Computed values

GaN (10-10) slab, F-capped at every top Ga and H-capped at every top N, with 2.0 HF/nm² adsorbed, 0.99 nm² cell by HSE06//r²SCAN+rVV10 => shift of the vacuum level from the unmodified surface (against the potential deep in the slab) 0.15 eV
4H-polytype SiC(000-1) with a single H on each top C atom, after it has adsorbed 4.1 HCl per nm², 0.98 nm² cell by r²SCAN+rVV10 (remark: a rebuilt layer, which a real surface needn't reach; on the hexagonally stacked one of this polytype's two terraces; this method missed its lab check on level shifts) => shift of the vacuum level from the unmodified surface (against the potential deep in the slab) 1.36 eV
initially pristine α-Al₂O₃(1-102) after substitution of 2 Br for each of 1.6 O atoms per nm², 1.22 nm² cell by rev-vdW-DF2//r²SCAN+rVV10 (remark: a rebuilt layer, which a real surface needn't reach) => shift of the vacuum level from the unmodified surface (against the potential deep in the slab) 0.69 eV
(10-10) surface of β-Si₃N₄ bearing 4.5 NH₂ and 4.5 NH per nm², after 4.5 NH₂ per nm² were replaced by Cl, 1.32 nm² cell by rev-vdW-DF2//r²SCAN+rVV10 => shift of the vacuum level from the unmodified surface (against the potential deep in the slab) 1.55 eV
fluorinated monoclinic ZrO2(001), with 7.5 bridging F per nm², after replacing 3.7 O per nm² by 2 F each, 1.07 nm² cell by HSE06//r²SCAN+rVV10 => shift of the vacuum level from the unmodified surface (against the potential deep in the slab) 1.40 eV
clean Si₀.₅Ge₀.₅(100)-p(2×2) with asymmetric dimers after uptake of 6.5 O/nm², 1.23 nm² cell by RPBE//r²SCAN+rVV10 (remark: a rebuilt layer, which a real surface needn't reach; one random arrangement of the alloy; r2SCAN+rVV10 missed its lab check on level shifts) => shift of the vacuum level from the unmodified surface (against the potential deep in the slab) -0.41 eV
fluorinated MgO(111), with 13.1 bridging F per nm², after adsorbing 4.4 HF per nm², 0.92 nm² cell by HSE06//r²SCAN+rVV10 (remark: a rebuilt layer, which a real surface needn't reach) => shift of the vacuum level from the unmodified surface (against the potential deep in the slab) -0.95 eV
initially bare α-quartz SiO2(0001), closed by siloxane bridges, after replacing 7.0 O per nm² by 2 Cl each, 1.44 nm² cell by RPBE//r²SCAN+rVV10 (remark: a rebuilt layer, which a real surface needn't reach) => shift of the vacuum level from the unmodified surface (against the potential deep in the slab) 0.14 eV
initially bare rutile SnO₂(110) surface at HBr coverage of 2.3 nm⁻², 1.29 nm² cell by RPBE//r²SCAN+rVV10 (remark: sensitive to the slab's thickness) => shift of the vacuum level from the unmodified surface (against the potential deep in the slab) -0.02 eV
diamond(111), with one H on each top C atom, after replacing 1.1 H per nm² by F, 0.88 nm² cell by HSE06//r²SCAN+rVV10 (remark: r2SCAN+rVV10 missed its lab check on level shifts) => shift of the vacuum level from the unmodified surface (against the potential deep in the slab) 0.35 eV
initially bare tetragonal SrTiO3(001), TiO2-ended, after adsorbing 7.4 HF per nm², 1.21 nm² cell by RPBE//r²SCAN+rVV10 (remark: a rebuilt layer, which a real surface needn't reach) => shift of the vacuum level from the unmodified surface (against the potential deep in the slab) 0.05 eV
N adsorbed on clean Ge(100)-p(2×2) with tilted dimers, 9.4 atoms/nm², 1.28 nm² cell by rev-vdW-DF2//r²SCAN+rVV10 (remark: a rebuilt layer, which a real surface needn't reach; r2SCAN+rVV10 missed its lab check on level shifts) => shift of the vacuum level from the unmodified surface (against the potential deep in the slab) -0.03 eV
Si(111)(2×2) + 10.4 I/nm², adsorbed on the bare adatom–rest-atom surface, 1.53 nm² cell by rev-vdW-DF2//r²SCAN+rVV10 (remark: a rebuilt layer, which a real surface needn't reach; r2SCAN+rVV10 missed its lab check on level shifts) => shift of the vacuum level from the unmodified surface (against the potential deep in the slab) 0.54 eV